First-principles data

Zn0.857Sn0.143Se in F-43m, random alloy
functional: DFT-HSE06
remark: The cell didn't keep the structure that is given, since its atoms moved up to 1.5 Å from their sites, so its values are those of a distorted form
theoretical band gap: 1.41 eV

Sr0.083Ca0.917Ta2O6 in Pnma, random-alloy phase
functional: DFT-HSE06
theoretical band gap: 5.13 eV

Ca3.5Sr0.5IrO6 in R-3c, random alloy
functional: DFT-HSE06
theoretical band gap: 1.33 eV

Y6C2O in C2/m
functional: r²SCAN+rVV10
theoretical band gap: 0.00 eV

Zr0.952W0.048S2 in P-3m1, random-alloy phase
functional: DFT-HSE06
theoretical band gap: 0.94 eV

FrPb2F5 in I4/mmm
functional: r²SCAN+rVV10
theoretical band gap: 4.03 eV

GdGa0.875Sc0.125O3 in Pnma, random alloy
functional: DFT-HSE06
theoretical band gap: 5.86 eV

Cu0.625Ag0.375GaS2 in I-42d, random-alloy phase
functional: DFT-HSE06
theoretical band gap: 2.08 eV

Ge0.75Cd0.25Se in Pnma, random-alloy phase
functional: DFT-HSE06
remark: The cell didn't keep the structure that is given, since its atoms moved up to 2.6 Å from their sites and it was strained by 11%, so its values are those of a distorted form
theoretical band gap: 1.42 eV

Ba2SrGa in Cmcm
functional: r²SCAN+rVV10
theoretical band gap: 0.00 eV

LaCu0.875Al0.125O3 in R-3c, random alloy
functional: DFT-HSE06
theoretical band gap: 1.71 eV

GaAs0.927N0.073 in F-43m, random-alloy phase
functional: DFT-HSE06
theoretical band gap: 0.85 eV

SnS0.625Te0.375 in Pnma, random alloy
functional: DFT-HSE06
theoretical band gap: 1.18 eV

Hf4TiN5 in I4/m
functional: DFT-r2SCAN
theoretical band gap: 0.00 eV

Ga1.25Y0.75Se3 in Cc, random-alloy phase
functional: DFT-HSE06
remark: The cell didn't keep the structure that is given, since its atoms moved up to 2.6 Å from their sites, so its values are those of a distorted form
theoretical band gap: 1.94 eV

Sc6GeS5 in C2/m
functional: DFT-r2SCAN
theoretical band gap: 0.00 eV